DFT results

r²SCAN predicts that Si₂HfMo₂N₅ (R3m) has a density of states within about 0.2 eV of the Fermi energy of 0.312 states/eV per atom. LDA (VWN) predicts that Ni₂Ge (dinickel germanide) (P6₃/mmc) (under 1.5 GPa pressure) has a density of states within about 0.2 eV of the Fermi energy of 0.608 states/eV per atom. GGA-PBEsol gives WSi2 (Fm-3m) a density of states within about 0.2 eV of the Fermi energy of 0.783 states/eV per atom and an energy relative to the MoSi₂-type phase of 924.7 meV/atom. GGA-PBEsol predicts that Li₄SnSiSb₄ (Amm2) has a density of states within about 0.2 eV of the Fermi energy of 0.275 states/eV per atom.